Calculated properties

When ErNaTe2 in R-3m is calculated with DFT-r2SCAN, the formation energy is -1.63 eV/atom.